First-principles data

[ωB97X-D3(BJ)] gaseous RuCl4⁺, doublet, cation of: ruthenium tetrachloride: net atomic charge of ruthenium in the Hirshfeld scheme = 0.66 e, net charge on each Cl atom from Hirshfeld population analysis = 0.09 e, Hirshfeld spin population on the Ru atom = 0.59, Hirshfeld atomic spin population of each Cl = 0.10
[ωB97X-D3(BJ)] gaseous Ru(Me-amd), name: (N,N'-dimethylacetamidinato)ruthenium (remark: a ground state's spin is unsure): net atomic charge of ruthenium in the Hirshfeld scheme = 0.24 e, Hirshfeld charge on the N,N'-dimethylacetamidinato ligand = -0.24 e, Hirshfeld spin population on the Ru atom = 2.77, Hirshfeld spin population on the N,N'-dimethylacetamidinato ligand = 0.23
[ωB97X-D3(BJ)] gaseous RuF3Cl⁻, quartet, anion of: chlorotrifluororuthenium: net atomic charge of ruthenium in the Hirshfeld scheme = 0.48 e, minimum Hirshfeld charge on a single F atom = -0.37 e, most positive F net atomic charge by Hirshfeld partitioning = -0.36 e, net atomic charge of chlorine in the Hirshfeld scheme = -0.39 e, Hirshfeld spin population on the Ru atom = 2.48, minimum Hirshfeld atomic spin population ρs(F) = 0.13
[ωB97X-D3(BJ)] gaseous Ru(allyl)Br(CO)3⁺, doublet, cation of: (allyl)bromotricarbonylruthenium: net atomic charge of ruthenium in the Hirshfeld scheme = 0.37 e, allyl Hirshfeld charge = 0.25 e, net atomic charge of bromine in the Hirshfeld scheme = -0.05 e, least positive net Hirshfeld charge on one coordinated CO = 0.14 e, most positive carbonyl ligand charge (Hirshfeld) = 0.15 e, Hirshfeld spin population on the Ru atom = 0.48